Computed values

Compound & Space group & Case & Functional & Remark & Result \\
\hline
non-crystalline In-Ga oxide of metal composition In:Ga = 1:1 & - & O atom (bonded to 2 In and 2 Ga; 2.72 Å from the defect) at an O vacancy holding two H (charge 0; as two H on metals; the missing O was bonded to 1 In and 2 Ga; nearest metals Ga at 1.9 Å, Ga at 2.0 Å, In at 2.2 Å, In at 3.2 Å and Ga at 3.2 Å) & r2SCAN & such values missed their lab check; a learned potential made the glass & quadrupole coupling C_Q of ¹⁷O -1.71 MHz; field-gradient asymmetry η 0.72 \\
Br-terminated Si(100)-(2×1), one Br per dimer atom & - & etch step (*Si)2SiBr2 + Br(g) → (*Si)SiBr3 + *Si• (Br• breaking the Si-Si back bond; once the site has reacted with 1 Br2), 1.18 nm^2 surface supercell & HSE06-D3(BJ)//r2SCAN+rVV10 with a ωB97M-V cluster correction & not checked against measurements; includes the strain of a crowded layer; one ligand starts as a bridge to another atom; other bonds change too; without the halogen atom's spin-orbit coupling & reaction energy (from the separated reactants to the product) -0.55 eV \\
unsupported monoclinic θ-Al$_2$O$_3$(001) film (C2/m, 6 cation layers) & - & hkl for a 11.8 × 2.9 × 5.6 Å cell, 2×1 in-plane cell, +2 HF per face per 34 Å² & one-shot HSE06 on r2SCAN+rVV10 orbitals and geometries & this method missed its lab check; sensitive to the arrangement of H; the k-mesh can miss a band edge & ionisation energy (from the bulk band edge, mean of both faces) 9.07 eV \\
polar orthorhombic (Pca21) ZrO2 with Sr on 9.38% of the cation sites and compensating vacancies on 4.69% of the O sites & - & stress-free, one quasi-random Zr29Sr3O61 cell & HSE06 on r2SCAN+rVV10 geometries & not checked against measurements & theoretical band gap (counting any defect levels) 5.11 eV \\
amorphous HfO2 with 6.7 OH per nm² & - & reaction O-H* + Hf(NMe2)4 → O-Hf(NMe2)3* + HNMe2 (Hf(NMe2)4 = tetrakis(dimethylamido)hafnium) at a full inhibitor layer of methanethiol (bound by MeSH + OH* → CH3S* + H2O; 3.3 per nm²), 1.19 nm² cell & r2SCAN+rVV10 & not checked against measurements; from a constrained structure, not a true saddle; one patch of a glass that a learned potential made & transition-state energy (relative to the separated reactants) -1.32 eV; shift of the transition-state energy by the inhibitor (inhibited less uninhibited surface, each at its best site) 0.74 eV \\
aqueous-phase Si–C bond cleavage by H2O in Si(CH$_2$SiH$_3$)$_2$(OH)-CH$_2$SiH$_3$ (SiC or SiCO cluster model) & - & adduct-free direct route in pure H₂O, 3 explicit waters in addition to the reactants & PBE0-D3(BJ)/SMD//B3LYP-D4 & this method missed its lab check & Gibbs energy barrier at 25 °C (largest rise from the reactants or any minimum reached first) 178.7 kJ/mol; log10 of the Eyring rate per bond in s⁻¹ (25 °C, in pure water) -18.5 \\
NiAl & Pm-3m & step along [011] on the Al-ended (100) surface, unreconstructed, one layer high, from the vicinal (3 -1 1) surface with terraces 6.1 Å wide, second lowest-energy edge termination in PBEsol at midway chemical potentials, whose least coordinated atom is Al with 6 neighbours, stoichiometric & RPBE on rescaled PBEsol geometries & the same calculation in r2SCAN+rVV10 missed its lab check & step formation energy per period 368 meV; step formation energy per length 89.2 meV/Å \\
Mo(111) slab with an AlF adsorbate layer & - & cell cross-section 1.2 nm^2 & optB88-vdW//rev-vdW-DF2 & not checked against measurements & mean adsorption energy per adsorbate (negative if bound) (0.8 per nm²) -2.97 eV; mean adsorption energy per adsorbate (negative if bound) (3.3 per nm²) -3.03 eV; mean adsorption energy per adsorbate (negative if bound) (5.8 per nm²) -2.97 eV; mean adsorption energy per adsorbate (negative if bound) (7.5 per nm²) -2.95 eV; mean adsorption energy per adsorbate (negative if bound) (9.2 per nm²) -2.88 eV; mean adsorption energy per adsorbate (negative if bound) (11.6 per nm²) -2.83 eV \\
zinc-blende Si$_{0.5}$Ge$_{0.5}$ & - & missing Si atom, ordered alloy, q = -1, S = 3/2, near-T$_d$ & HSE06 & - & net spin on all the Ge atoms 2.03 electrons; net spin on all the Si atoms 0.97 electrons \\
Lu4Ni13C4 & Cmmm & r2SCAN structure, axes c < a < b & HSE06 + Boltzmann transport with a constant mean free path & not checked against measurements & transverse orbital magnetoresistance Δρ/ρ (averaged over three axes, with field times mean free path at 100 T nm) 4.1 %; transverse orbital magnetoresistance Δρ/ρ (averaged over three axes, with field times mean free path at 1000 T nm) 78 %; longitudinal orbital magnetoresistance Δρ/ρ (averaged over three axes, with field times mean free path at 100 T nm) 1.5 %; longitudinal orbital magnetoresistance Δρ/ρ (averaged over three axes, with field times mean free path at 1000 T nm) 21 % \\
the gas-phase dissociation Sn(OtBu) → Sn + OtBu & - & - & PBE0-D3(BJ)//ωB97X-D3(BJ) & not checked against measurements; an atom's spin-orbit lowering may be too small & bond dissociation energy at 0 K 3.13 eV \\
monoclinic Ba$_3$Cd$_2$Sb$_4$ & C2/m, no. 12 & crystal structure from r²SCAN, cell edges b, c, a in order of increasing length & r2SCAN+SOC & without dispersion, so weakly bound layers or chains may lie too far apart; its Fermi surface is small, so slight doping could change this greatly & mean Fermi velocity 3.38 ×10⁵ m/s \\